Calculated properties

Calculations on WVO$_{5}$ (P-1, No. 2) with r²SCAN+U, with HSE06's ε∞ yield a zero-frequency birefringence of 1.29.